First-principles data

At the DFT-HSE06 level, a C atom (bonded to 3 Si at 1.78 to 1.79 Å; 3.4 Å from the defect's centre; 1.2 Å into the 4H-SiC from the interface) at interstitial C (charge -1; spin moment 1 μB; 1.2 Å into the amorphous SiO2 from the interface) in a stack of SiO$_2$/4H-SiC(1$\bar{1}$00) (remark: one small model of the interface) shows a carbon partial atomic charge (IAO scheme, ground state) of -1.21 e.